DFT results

monoclinic Ag1 Rb1 S2 Zn1 (C2/c, monoclinic) was studied in r²SCAN, where its mean distance from the Ag site to its 4 nearest neighbours equals 2.619 Å. monoclinic Ag2 Hf1 Se5 Sr2 (C2/m, monoclinic) was studied in GGA-PBEsol, where its mean distance from the Ag site to its 4 nearest neighbours equals 2.677 Å.